r2SCAN+rVV10 run on tetragonal KIr2B2(001) surface in I4/mmm finished: E_surf = 0.59 J/m2
r2SCAN run on tetragonal Pd6P(102) surface in I4/mmm finished: E_surf = 1.60 J/m2
r2SCAN run on TiP-type HfAs(10-10) surface finished: E_surf = 1.20 J/m2
r2SCAN+rVV10 run on monoclinic In3SnCl5(110) surface in Pc finished: E_surf = 0.18 J/m2
r2SCAN+rVV10 run on tetragonal SrAl4(112) surface in I4/mmm finished: E_surf = 0.90 J/m2
r2SCAN run on LaIrGa in P4/nmm, (001) surface finished: E_surf = 0.45 J/m2
r2SCAN run on Mg2Ni3Si in R-3m, (01-12) surface, no spin finished: E_surf = 1.90 J/m2
r2SCAN+rVV10 run on monoclinic Th2TlC2Te2(001) surface in C2/m finished: E_surf = 0.31 J/m2
r2SCAN run on NaCl-type rhodium monohydride(100) surface finished: E_surf = 1.46 J/m2
r2SCAN+rVV10 run on BaPd2Ge2 in I4/mmm, (103) surface finished: E_surf = 0.80 J/m2
r2SCAN run on hexagonal HfPt5(0001) surface in P-62m finished: E_surf = 1.79 J/m2
r2SCAN+rVV10 run on orthorhombic thorium ditelluride(011) surface in Pnma finished: E_surf = 0.59 J/m2
r2SCAN run on monoclinic Mo2N3(11-3) surface in C2/m finished: E_surf = 2.44 J/m2
PBE run on Li4Pt3 in P6/mmm, (0001) surface finished: E_surf = 0.60 J/m2
r2SCAN run on tetragonal LaNi2Si2(103) surface in I4/mmm, no spin finished: E_surf = 1.24 J/m2
r2SCAN run on hexagonal lanthanum monosulfide(11-20) surface in P63/mmc finished: E_surf = 0.96 J/m2
r2SCAN+rVV10 run on rhombohedral RaUO4(10-11) surface in R-3m (remark: may be polar) finished: E_surf = 1.59 J/m2
PBE run on RbPt2Ge2 in Fmmm, (001) surface, another cut finished: E_surf = 0.43 J/m2
PBE run on B2 PdBe in Pm-3m, (110) surface finished: E_surf = 1.72 J/m2
r2SCAN+rVV10 run on orthorhombic K3Au5In(001) surface in Imma finished: E_surf = 0.61 J/m2
r2SCAN run on YVSi in P4/nmm, (001) surface finished: E_surf = 0.84 J/m2
r2SCAN+rVV10 run on tetragonal KPtGe3(103) surface in I4mm finished: E_surf = 0.77 J/m2
r2SCAN run on hexagonal RaRh(10-10) surface in P63/mmc finished: E_surf = 0.53 J/m2
r2SCAN run on cubic ReAl12(310) surface in Im-3 finished: E_surf = 1.32 J/m2
r2SCAN run on PaReO6 in Fd-3m, (101) surface finished: E_surf = 0.40 J/m2
r2SCAN run on tetragonal ThHfAs(107) surface in I4/mmm finished: E_surf = 1.44 J/m2
r2SCAN+rVV10 run on ThGe2 in P6/mmm, (21-31) surface (remark: perhaps lowered by a distortion) finished: E_surf = 0.87 J/m2
r2SCAN run on hexagonal ordered SrGa1.5Al0.5(10-12) surface in P-6m2 finished: E_surf = 0.83 J/m2
r2SCAN+rVV10 run on orthorhombic BaSiH2(100) surface in Pnma finished: E_surf = 0.69 J/m2
r2SCAN+rVV10 run on cubic LiRuGa2(111) surface in Fm-3m finished: E_surf = 1.14 J/m2
PBE run on trigonal Ba4Cu2S3(01-11) surface in P-3m1 finished: E_surf = 0.55 J/m2
r2SCAN run on tetragonal Ac2MgNi2(310) surface in P4/mbm, no spin finished: E_surf = 0.87 J/m2